First-principles data

Ba2CuScO4 (P4/mmm) / HSE06 / calculated Eg^dir: 3.53 eV
Ra3Pd2PtHg3 (P-62m) / isotropic Eliashberg theory in PBEsol / superconducting transition temperature from isotropic Eliashberg theory: 0.0 K
Na2MgSiS4 (Pmn21) / PBEsol / total magnetic moment per atom: 0.00 μB/atom
SrAlGeH (P3m1) / r2SCAN / total magnetic moment per atom: 0.00 μB/atom